{"compound": "CW", "space_group": "Fm3̄m", "system": "at the lattice parameters of TiC", "method": "optB88-vdW", "remark": "doubtful", "mean Fermi velocity [10⁵ m/s]": 7.351}